DFT results

Crystal  Space group  System  Theory  Remark  E(q = 0, R_eq of q = -1) − E(q = 0, R_eq of q = 0) [eV]  Huang–Rhys factor in charge state 0, starting from the geometry of charge state -1  Effective phonon frequency ħΩ for charge state 0 in the 0/-1 configuration coordinate diagram [meV]  E(q = -1, R_eq of q = 0) − E(q = -1, R_eq of q = -1) [eV]  Huang–Rhys factor in charge state -1, starting from the geometry of charge state 0  Effective phonon frequency ħΩ for charge state -1 in the 0/-1 configuration coordinate diagram [meV]
monoclinic hafnium(IV) oxide  P2_1/c  sodium dopant on a hafnium site (Na_Hf), spin magnetic moments of 1 and 0 μB in charge states 0 and -1, respectively, metastable in charge state 0  HISS  such values missed their lab check  1.55  45  30  1.59  42  34